{"compound": "rhombohedral ordered CdS₀.₅Se₀.₅", "space_group": "R-3m, #166", "system": "(0001) in-plane biaxial strain of +1.6%, no out-of-plane cell relaxation", "method": "DFT (PBE)", "average distance from each atom to its closest neighbor [Å]": 2.825, "d_min(Se–first shell) [Å]": 2.878, "maximum first-shell Se–neighbour separation r_max [Å]": 2.878}
{"compound": "β-gallium(III) oxide", "space_group": "C2/m, #12", "system": "[010] axis strained by +3%, remaining dimensions unchanged", "method": "DFT (PBE)", "average distance from each atom to its closest neighbor [Å]": 1.901, "d_min(Ga–first shell) [Å]": 1.866, "maximum first-shell Ga–neighbour separation r_max [Å]": 2.158}
{"compound": "monoclinic ScAl₃B₂N₆", "space_group": "Cm, #8", "system": "in the unit cell of YAl₃B₂N₆", "method": "DFT (PBEsol)", "average distance from each atom to its closest neighbor [Å]": 1.689, "average Sc-site bond length (5 nearest neighbors) [Å]": 2.214}
{"compound": "1T-PtSe2", "space_group": "P-3m1", "system": "+2.25% shear strain between [1-100] and [0001]", "method": "PBE+D3(BJ)", "average distance from each atom to its closest neighbor [Å]": 2.523, "d_min(Pt–first shell) [Å]": 2.523, "maximum first-shell Pt–neighbour separation r_max [Å]": 2.531}